We ran BEEF-vdW on a (010)-oriented surface of Cd₂S₂TeZn (Cm) (4.1 Å thin film) and found that its electron affinity is 3.8 eV.
When a (001)-oriented surface of CdF₆Zr (Fm-3m) (16.9 Å thin film) is calculated with HSEsol, the electron affinity is 3.7 eV.
We ran r2SCAN+D3(BJ)-ATM on a (11-20)-oriented surface of BiCa₂LaO₆ (R-3) (12.0 Å thin film) and found that its electron affinity is 3.7 eV.
When a (110)-oriented surface of F₆Fr₂RhTl (Fm-3m) (9.8 Å thin film) is calculated with r2SCAN+SOC, the electron affinity is 3.5 eV.
When a neutral S vacancy (site 1 of 3) in a sheet of Hf2PtS3Se3 (27-atom cell) is calculated with HSE06, the electron affinity is 5.4 eV.
We ran HSE06 on a (001)-oriented surface of Ge₂Sn (I4₁/amd) (9.0 Å slab, dangling bonds saturated with H) and found that its electron affinity is 3.8 eV.
When a (001)-oriented surface of Co₄InO₈ (F-43m) (4.1 Å thin film) is calculated with HSE06 (remark: doubtful: differences from other cells or methods may come from unequal k-meshes, smearings or other settings), the electron affinity is 5.5 eV.
When the (101) surface of HfGeO4 (I41/a) (8.8 Å film) is calculated with r2SCAN+rVV10, the electron affinity is 2.5 eV.